Calculated properties

| Crystal | System | Functional | Remark | E$_t$ − E$_v$ (+1/0), a-InGaZn$_4$O$_7$ [eV] | Depth of the (+1/0) defect level below the conduction band edge of amorphous InGaZn$_4$O$_7$ [eV] | E$_t$ − E$_v$ (+1/0), a-HfO$_2$ [eV] | Depth of the (+1/0) defect level below the conduction band edge of amorphous HfO$_2$ [eV] |
|---|---|---|---|---|---|---|---|
| extra O atom at an interstitial site near the amorphous HfO$_2$/amorphous InGaZn$_4$O$_7$ interface | distance to interface 1 = 0.5 Å, in a-InGaZn$_4$O$_7$, CN(O) = 2 at q = +2, CN(Hf) = 2 and CN(Zn) = 1 at q = -2 | HSE06 | one site in one model; a metastable level; the glass itself may hold the carrier; the defect moves or rebonds away from this site; its depth differs with its charge; this method missed its lab check | 0.40 | 2.07 | 0.14 | 5.41 |